With hybrid DFT (HSE06), we obtain for LaAg2Al2 (I4/mmm) (+2% uniaxial strain along [110]) a density of states within about 0.2 eV of the Fermi energy of 0.439 states/eV per atom, a ΔE vs. the undeformed cell of 2.111 meV atom⁻¹ and a uniaxial stress (+ tensile, − compressive) of 1.508 GPa. With vdW-DF2, we obtain for SnCd4Sb (P4/mmm, #123) (in the unit cell of Mg4SnSb) a density of states within about 0.2 eV of the Fermi energy of 0.439 states/eV per atom. With HSEsol+SOC, we obtain for ordered HfTa0.5Nb0.5Ge (Immm, #71) ([001]–[010] shear strain: +3%) a density of states within about 0.2 eV of the Fermi energy of 0.344 states/eV per atom. With AM05+SOC, we obtain for Hf2C (P42/mnm, #136) a density of states within about 0.2 eV of the Fermi energy of 0.591 states/eV per atom.